Hf3Ru2Pd in P4/mmm, (110) surface, 9.0 Å film by PBEsol → specific surface energy 2.07 J m-2
Y3PtIn3Sn2 in P-62m by r²SCAN+D3(BJ)-ATM → mean atomic volume 24.1 Å³ per atom